Simulation summary

amorphous oxide of Ga and Zn in the atomic ratio 2:1, Zn atom (bonded to 4 O at 1.94 to 2.01 Å), quenched sample no. 4, free of defects; HSE06 on r2SCAN geometries (remark: such values missed their lab check; a learned potential made the glass); electric quadrupole interaction constant C_Q(⁶⁷Zn): 9.2 MHz